DFT results

Formula & Symmetry & Theory & a [Å] & c lattice constant [Å] \\
\hline
TiPt₂SSe₅ & P3m1 & r²SCAN+D3(BJ) & 3.637 & 16.69 \\